DFT results

Task: estimate the r2SCAN+rVV10 result for a-C58Si42 (2.582 g/cc) (remark: a learned potential made the glass).
Answer: harmonic specific heat at 100 K 0.168 kJ/(kg K), harmonic specific heat at 150 K 0.344 kJ/(kg K), harmonic specific heat at 200 K 0.512 kJ/(kg K), harmonic specific heat at 250 K 0.657 kJ/(kg K), harmonic specific heat at 300 K 0.775 kJ/(kg K) and harmonic specific heat at 400 K 0.945 kJ/(kg K)